ordered In0.8Ga0.2As0.6Sb0.4 (No. 160), ε_biax = +1% in the (11-20) plane by PET-OMAD-S (machine-learned potential) => cell volume per atom 30 Å3/atom
TaW5Rh2 intermetallic (No. 115) by MACE-MPA-0 (machine-learned potential) => cell volume per atom 16 Å3/atom
HfCo2In intermetallic (No. 71) by GGA-PBEsol => cell volume per atom 15 Å3/atom
Ni2InAuSn2 intermetallic (No. 115) by HSE06 => cell volume per atom 19 Å3/atom
Ti3TaSb2P2 (No. 156) by GGA-PBEsol => cell volume per atom 18 Å3/atom
BaSrCuO2Se (I4/mmm) by GGA-PBEsol => cell volume per atom 18 Å3/atom
YCoGe (yttrium cobalt germanide) (No. 129) by optPBE-vdW => cell volume per atom 18 Å3/atom
W3CrSi2C6 (P3m1) by r²SCAN => cell volume per atom 12 Å3/atom